Computed values

Compound	Space group	Theory	Remark	Formation energy [eV/atom]
tantalum titanium molybdenum sulfide (Ta2TiMoS8)	Pmm2, orthorhombic	optB88-vdW	-	-1.27
Gd5Mn2C6	R-3m	PBE+U	-	0.41
Pb2SnNbO6	P4/mmm	DFT (PBEsol)	-	-1.71
MoVSn2S8	C2/m	DFT (LDA)	doubtful: it includes the strain energy of another functional's geometry	-0.62
Hf5C2N3	R-3m, rhombohedral	LAK	-	-1.59
In2GaSbAs2	Imm2, orthorhombic	DFT (PBEsol)	-	-0.18
Sr4RhSbO8	C2/m, monoclinic	DFT (r2SCAN)	-	-2.41
Al2NAs	P-4m2, tetragonal	DFT (PBE)	-	-0.57